Computed values

* diamond cubic Si in Fd-3m, B on Si's site next to interstitial H, charge 0: DFT-r2SCAN (remark: such values missed their lab check; one k-point can split like atoms by about 0.3 eV; the frozen core may make Si's shifts 10 to 20% too large) Si 2p BE(defective) − BE(pristine), initial state only, 3-atom mean for the lower-valued of 2 kinds of site at 2.3 Å from the defect centre -0.06 eV, initial-state chemical shift of the silicon 2p binding energy, referenced to the perfect lattice, for the atom with the higher value of 2 distinct kinds lying 2.3 Å from the centre of the defect 0.75 eV, Si 2p binding-energy shift from the defect-free crystal in the initial-state approximation (average of 3 atoms 3.6 Å from the defect center) 0.11 eV, Si 2p binding-energy shift from the defect-free crystal in the initial-state approximation (average of 4 atoms 3.8 Å from the defect center) -0.02 eV, Si 2p binding-energy shift from the defect-free crystal in the initial-state approximation (average of 3 atoms 4.1 Å from the defect center) -0.09 eV, Si 2p initial-state CLS (binding-energy scale, perfect-crystal reference) of one atom at a distance of 5.6 Å from the defect centre 0.08 eV